| Crystal | Symmetry | Case | Functional | Remark | Result |
|---|---|---|---|---|---|
| Ba2Ir2Zn | Immm | - | r²SCAN | doubtful | electron-phonon coupling parameter 2.038; electronic MFP λ_e (T = 300 K) 3.503 nm |
| cubic Ba1 Ca3 Pd1 | Pm-3m, #221 | - | r²SCAN | - | electron-phonon coupling parameter 0.293; electronic MFP λ_e (T = 300 K) 6.526 nm |
| cubic Cu2 In1 | Fd-3m, #227 | - | GGA-PBEsol | - | electron-phonon coupling parameter 0.257; electronic MFP λ_e (T = 300 K) 18.65 nm |
| orthorhombic Mo1 Si2 V3 | Fmm2, #42 | lattice fixed to that of Ta₃MoSi₂ | GGA-PBEsol | doubtful | electron-phonon coupling parameter 0.986; electronic MFP λ_e (T = 300 K) 1.117 nm |
| orthorhombic As4 Mo1 Ta1 W2 | Amm2, #38 | lattice fixed to that of TaW₂MoP₄ | GGA-PBEsol | - | electron-phonon coupling parameter 0.263; electronic MFP λ_e (T = 300 K) 9.248 nm |
| cubic ReO₃ | - | - | r²SCAN | - | electron-phonon coupling parameter 0.232; electronic MFP λ_e (T = 300 K) 22.94 nm |
| HfScB4 | P6/mmm | 2 + 2 superlattice | r²SCAN | doubtful | electron-phonon coupling parameter 0.315 |
| AlCu3 | Cmmm | on the lattice of NiCu3 | GGA-PBEsol | - | electron-phonon coupling parameter 0.227; electronic MFP λ_e (T = 300 K) 21.57 nm |
| ZrZnGa | F-43m | on the lattice of ZrCuGa | GGA-PBEsol | - | electron-phonon coupling parameter 0.869; electronic MFP λ_e (T = 300 K) 2.427 nm |
| monoclinic Mo1 Si4 V1 | C2/m, #12 | - | r²SCAN | - | electron-phonon coupling parameter 0.224; electronic MFP λ_e (T = 300 K) 9.961 nm |
| trigonal Al1 Ga2 N2 P1 | P3m1, #156 | under biaxial strain of +2% in the (11-20) plane | GGA-PBEsol | - | electron-phonon coupling parameter 0.256; electronic MFP λ_e (T = 300 K) 17.41 nm |
| cubic Ca2 Pd1 Rh1 | Fm-3m, #225 | - | GGA-PBEsol | doubtful: two programs disagree under PBEsol | electron-phonon coupling parameter 0.107 |
| cubic Cu1 Sn2 | Fm-3m, #225 | lattice fixed to that of PdSn₂ | r²SCAN | - | electron-phonon coupling parameter 0.522; electronic MFP λ_e (T = 300 K) 10.61 nm |
| orthorhombic C1 N1 Zr2 | Pnnm, #58 | - | GGA-PBEsol | - | electron-phonon coupling parameter 0.649; electronic MFP λ_e (T = 300 K) 4.060 nm |
| cubic C1 Sc6 Sn2 | Fm-3m, #225 | - | r²SCAN | - | electron-phonon coupling parameter 0.409; electronic MFP λ_e (T = 300 K) 3.052 nm |
| orthorhombic ordered Mo₀.₃₇₅W₀.₆₂₅ | Pmm2, #25 | - | r²SCAN | - | electron-phonon coupling parameter 0.283; electronic MFP λ_e (T = 300 K) 10.12 nm |